formula, symmetry, method, remark, excess enthalpy over a mechanical mixture of I4/m Fe5Sb4 and I4/m Co5Sb4 [meV/atom]
Fe4CoSb4 (iron cobalt antimonide), "I4/m, No. 87", SOGGA, doubtful: it includes the strain energy of another functional's geometry, 34.06